When Al substituting for Sn in Nb4Co4Sn3Pb [P-43m] (1 in 6) is calculated with DFT-PBEsol, the a-axis lattice constant is 5.891 angstrom, the avg. dopant–NN distance (4 neighbors) is 2.496 angstrom and the lattice volume change on a per-atom basis is -1.066 %.

We ran DFT-PBEsol on AlPb2TaO6 [Pmm2, No. 25] and found that its a-axis lattice constant is 3.942 angstrom, its unit-cell parameter b is 7.814 angstrom and its cell parameter along the c axis is 3.945 angstrom.